DFT results

[HSE06 on r2SCAN geometries] SiC (P63mc), single Shockley stacking fault (3,1) on (0001), 4H polytype, Zhdanov numbers counted towards the Si face: change in electron potential energy across the fault in the direction of the cation face = -0.002 eV
[PBEsol on r2SCAN geometries] InP (F-43m), intrinsic stacking fault on (111), under 2% compressive biaxial strain in the plane: change in electron potential energy across the fault in the direction of the cation face = 0.009 eV